The band of the antisymmetric Si-C stretch of CH3 bonded to Si (mixed with the motion of the slab's own bonds; rock of CH3 bonded to Si; 2 modes per cell) at the reacting site before the step O-SiMe3* + SiCl4 → O-SiCl3* + SiMe3Cl (earlier: SiMe3(NMe2) binds at O-H and loses NMe2 as HNMe2) on α-cristobalite SiO2(101) with a single-silanol density of 4.9 nm⁻² (simulation cell of 1.6 nm²) was studied in HSE06-D3(BJ) (remark: not checked against measurements; less sure, as it couples to atoms that were held), where its surface-normal component of the infrared intensity per cell equals 0.1 km/mol.